According to rev-vdW-DF2, a 6-layer stack of MoS2 in AbA BcB AbA BcB AbA BcB stacking (sites lettered from the bottom, anions in capitals) (remark: not checked against measurements) has a separation of the closest atomic planes of layers 1 and 2 (numbered bottom to top) of 3.015 Å, a separation of the closest atomic planes of layers 2 and 3 (numbered bottom to top) of 3.015 Å, a separation of the closest atomic planes of layers 3 and 4 (numbered bottom to top) of 3.015 Å, a separation of the closest atomic planes of layers 4 and 5 (numbered bottom to top) of 3.015 Å and a separation of the closest atomic planes of layers 5 and 6 (numbered bottom to top) of 3.017 Å.
At the LDA level, a 5-layer stack of InSe in AbbA CaaC AbbA CaaC AbbA stacking (sites lettered from the bottom, anions in capitals) (remark: not checked against measurements) shows a separation of the closest atomic planes of layers 1 and 2 (numbered bottom to top) of 2.871 Å, a separation of the closest atomic planes of layers 2 and 3 (numbered bottom to top) of 2.872 Å, a separation of the closest atomic planes of layers 3 and 4 (numbered bottom to top) of 2.872 Å and a separation of the closest atomic planes of layers 4 and 5 (numbered bottom to top) of 2.871 Å.
At the LDA level, 3L WS2 (AbA CaC AbA) (sites lettered from the bottom, anions in capitals) (remark: not checked against measurements) shows a separation of the closest atomic planes of layers 1 and 2 (numbered bottom to top) of 2.942 Å and a separation of the closest atomic planes of layers 2 and 3 (numbered bottom to top) of 2.942 Å.
According to rev-vdW-DF2, a 4-layer stack of H-MoTe2 in AbA CaC BcB CbC stacking (sites lettered from the bottom, anions in capitals) (remark: not checked against measurements) has a separation of the closest atomic planes of layers 1 and 2 (numbered bottom to top) of 3.441 Å, a separation of the closest atomic planes of layers 2 and 3 (numbered bottom to top) of 3.445 Å and a separation of the closest atomic planes of layers 3 and 4 (numbered bottom to top) of 3.404 Å.